Computed values

4H-SiC (P63mc), Er on C's site, on the 2a site with 4 Si neighbours at a mean 1.89 Å
functional: HSE06
closest erbium–carbon distance, charge state +5: 2.47 Å
off-centre displacement of the Er atom at charge +5: 1.03 Å
closest erbium–carbon distance, charge state +4: 2.46 Å
off-centre displacement of the Er atom at charge +4: 1.02 Å
closest erbium–silicon distance, charge state +3: 2.35 Å
off-centre displacement of the Er atom at charge +3: 1.02 Å